At the r²SCAN0 level, ordered In0.5Al0.5As0.75Sb0.25 [Amm2, orthorhombic] shows a calculated Eg (direct) of 1.404 eV.

At the r²SCAN+SOC level, ordered Ba2SeBr0.5Cl1.5 [Cm, monoclinic] (at the lattice parameters of Sr4Se2BrCl3) shows a calculated Eg (direct) of 3.234 eV.

At the HSE06 level, ruthenium cobalt lead oxide (RuCoPbO6) [P312, trigonal] (at 8 GPa) shows an atomic volume of 10.5 Å3/atom.

At the PBEsol level, the Sr-Au-Ag compound SrAuAg [P-6m2, hexagonal] (remark: without LO-TO splitting) shows an ω_max(Γ) of 148 cm⁻¹.